Calculations on a neutral Cr-on-P antisite in CrVP2O8F2 in P-1 (28-atom cell) with BLYP+U yield a net spin magnetisation per cell of 7.001 Bohr magnetons and a highest spin moment of any atom of 2.814 Bohr magnetons.

With DFT-HSE06, we obtain for AlPtSc in #62 an electronic DOS in a window of about ±0.4 eV centered on the Fermi energy of 0.382 states/eV per atom.

Calculations on a neutral vacant Hf site (Va_Hf) (next to 4 S and 2 Se) in a sheet of ordered HfS1.6Se0.4 (pure-element reservoirs, 30-atom supercell) with DFT-r2SCAN (remark: doubtful: the cell, or its vacuum, may be too small for this result) yield an E_form of 7.93 eV.

With HISS, we obtain for the Ni2Gd2Mg3 (110) surface in #65 (11.4 Å thick film) (remark: doubtful: it includes the strain energy of another functional's geometry) a specific surface energy of 1.06 J m⁻².

With TASK, we obtain for a neutral Ca vacancy in CaTiF6 in R-3 (32-atom cell) a net spin magnetisation per cell of 2 Bohr magnetons and a highest spin moment of any atom of 0.210 Bohr magnetons.

Calculations on a neutral S-on-Pt antisite in a sheet of Hf2Pt2S3Se5 (36-atom cell) with DFT-PBEsol (remark: doubtful) yield an ionization potential (IP) of 5.52 eV.

With DFT-PBEsol, we obtain for TlLuPo2 in #166 an average volume per atom of 34.2 Å³/atom.

With DFT-r2SCAN, we obtain for the Pt3RhV2 (110) surface in #25 (4.4 Å thick film) a work function of 5.04 eV.

With DFT-PBEsol, we obtain for PtCoFe in #63 an average volume per atom of 12.5 Å³/atom.

With DFT-r2SCAN, we obtain for a neutral vacant Ag site (Va_Ag) in Cu3Ag in #123 (calculated in a cell of 32 atoms) a mean radial shift ⟨Δr⟩ of the defect's first neighbours (negative if inward) of -0.065 Å and a maximum displacement of a host atom from its unrelaxed position of 0.174 Å.

Calculations on the SnMgNa2Se4 (100) surface in #82 (13.8 Å thick film) with DFT-PBEsol yield a conduction band minimum below the vacuum level of 4.12 eV.

Calculations on AcHO2 in #11 with DFT (LDA) yield a CBM effective mass of 0.38 m₀.

With DFT-r2SCAN, we obtain for the (0001) surface of Ti4Al3 in P63/m (4.5 Å film) a work function of 4.37 eV.

With DFT-PBEsol, we obtain for a neutral vacant Ge site (Va_Ge) in RhYGe in #62 (pure-element reservoirs, 24-atom supercell) an E_form of 3.02 eV.

With vdW-DF, we obtain for the InMgSrBa (110) surface in #216 (11.7 Å thick film) a work function of 1.04 eV.

With DFT-r2SCAN, we obtain for the (001) surface of AuAg in Imma (16.2 Å film) an electronic DOS in a window of about ±0.2 eV centered on the Fermi energy of 0.274 states/eV per atom.